DFT results

Formula  Space group  Method  Remark  Maximum zone-center phonon frequency (no LO-TO splitting) [cm^-1]
AuAl8  I4/mmm  MACE-MPA-0 (machine-learned potential)  without LO-TO splitting  271
InB<sub>4</sub>NP<sub>4</sub>  R3m  MACE-MPA-0 (machine-learned potential)  without LO-TO splitting  790
TiMnFe<sub>2</sub>Ir<sub>2</sub>Al<sub>2</sub>  P-4m2  SevenNet-l3i5 (machine-learned potential)  without LO-TO splitting  359
Rb<sub>2</sub>KCu<sub>3</sub>Bi<sub>2</sub>  R-3m  MACE-MPA-0 (machine-learned potential)  without LO-TO splitting  197
Ti<sub>6</sub>CoCu  I4/mmm  HSE06  without LO-TO splitting  289
Ag<sub>3</sub>TlHfS<sub>4</sub>  P-43m  BLYP  without LO-TO splitting  365
Zr<sub>2</sub>NiSbP  P6<sub>3</sub>/mmc  MACE-MPA-0 (machine-learned potential)  without LO-TO splitting  414
HfTi3Ge4  Pmmm  PET-MAD-S 1.6 (machine-learned potential)  without LO-TO splitting  304
CsRbMg2Bi2  P4mm  PBEsol  without LO-TO splitting  239
Y2PtZnO6  R-3  MACE-MPA-0 (machine-learned potential)  without LO-TO splitting  608
Rb<sub>2</sub>LiInH<sub>6</sub>  Fm-3m  PBEsol  without LO-TO splitting  1319
Ag9Zn2  C2/m  MACE-MPA-0 (machine-learned potential)  without LO-TO splitting  142
Li<sub>4</sub>Cu<sub>5</sub>  I4/mmm  MACE-MPA-0 (machine-learned potential)  without LO-TO splitting  447
Mn<sub>4</sub>Co<sub>3</sub>Ni  P4/mmm  PET-OMat-S (machine-learned potential)  without LO-TO splitting  291
SrB2S4  Cccm  PBEsol  without LO-TO splitting  795
SnGeC<sub>4</sub>  Cm  PET-OMAD-S (machine-learned potential)  without LO-TO splitting  1310